First-principles data

Task: estimate the MS-B86bl result for ThNI (P4/nmm, no. 129) (remark: doubtful: it includes the strain energy of another functional's geometry).
Answer: formation energy -1.69 eV atom⁻¹

Q: What does DFT (r2SCAN) give for Mg3Cd3S2Se4 (P3m1, no. 156) (-3% uniaxial strain parallel to [11-20])?
A: The electron effective mass m* is 0.19 mₑ.

Q: What does DFT (r2SCAN) give for Ni4Co3Fe8Mn (P4mm, no. 99)?
A: The total magnetic moment per atom is 2.03 μB/atom.

Task: estimate the DFT (PBEsol) result for InNbF3 (Pm-3m, no. 221) (remark: doubtful: a missing or small moment may come from starting with too little spin, or none).
Answer: density of states within about 0.4 eV of the Fermi energy 1.068 states/eV per atom

Task: estimate the LC-ωPBE result for WS2 (P-6m2, no. 187) (+1.5% isotropic strain within the (0001) plane).
Answer: computed smallest valence-to-conduction band gap at the same k-point 6.013 eV
When unstrained WS2 (P63/mmc) is measured, the smallest direct gap is 1.98 eV (300 K, A exciton transition energy, exciton binding not added).

Q: What does DFT (PBEsol) give for NiTiLa2O6 (R-3, no. 148)?
A: The formation energy is -2.96 eV atom⁻¹.

Task: estimate the MACE-MPA-0 (machine-learned potential) result for Pb4As2O (I4mm, no. 107).
Answer: formation energy -0.22 eV atom⁻¹

Q: What does DFT (PBEsol) give for Au4GeSb3 (Pm-3m, no. 221) (remark: without LO-TO splitting)?
A: The ω_max(Γ) is 150 cm^-1.

Task: estimate the r2SCAN+SOC result for ULa6O12 (R-3, no. 148) (+1.5% equibiaxial strain in (0001), other strain components zero) (remark: doubtful).
Answer: directionally averaged hole effective mass (harmonic mean) 3.578 mₑ

Q: What does DFT (PBEsol) give for NbMo2WO8 (P2/m, no. 10)?
A: The formation energy is -2.12 eV atom⁻¹.

Task: estimate the DFT (r2SCAN) result for ordered GaSb0.25P0.75 (P63mc, no. 186).
Answer: shear modulus (VRH average) 49.66 GPa, Hill-averaged Young's modulus 122.5 GPa, elastic stiffness c11 147.9 GPa, elastic stiffness c12 46.64 GPa and elastic stiffness c13 30.87 GPa

Task: estimate the CHGNet 0.3.0 (machine-learned potential) result for Ag6AsPO8 (R3, no. 146) (-4.5% equibiaxial strain in (10-10), other strain components zero).
Answer: strain energy per atom 21.21 meV atom⁻¹ and average of the two in-plane principal stresses (tension taken as positive) -6.080 GPa

Task: estimate the hybrid DFT (HSE06) result for chalcostibite CuSbS2 (Pnma, no. 62) (under 1.5 GPa) (remark: doubtful).
Answer: electron effective mass m* 0.36 mₑ

Q: What does DFT-LDA give for Ge3Bi2Te6 (R-3m)?
A: The electron effective mass m* is 0.10 mₑ.

Task: estimate the MACE-MPA-0 (machine-learned potential) result for Ni3CoPtFe5 (P4mm, no. 99) (-0.8% isotropic strain within the (001) plane).
Answer: volume 12.0 Å3/atom

Q: What does PET-MAD-S 1.6+D3(BJ) (machine-learned potential) give for Sr4As2ClBr (Cmmm, no. 65) (P2/m ordering, 62% unlike pairs)?
A: The ΔE relative to the P2/m ordered structure (46% unlike pairs) is 59.64 meV atom⁻¹.